Calculated properties

InGa2Al2P5 [Imm2] was studied in r2SCAN, where its total-energy difference E − E(ordered I-4m2) equals -1.724 meV/atom.